Simulation summary

Task: estimate the r2SCAN meta-GGA result for trigonal Ge₂Ni₂Ru₅Si₂ in No. 156.
Answer: E_form -0.21 eV per atom

Q: What does mBJ give for triclinic C₂F₆Hg₂O₆S₂ in No. 2 (remark: doubtful)?
A: The harmonic mean of the directional hole effective masses is 5.804 mₑ.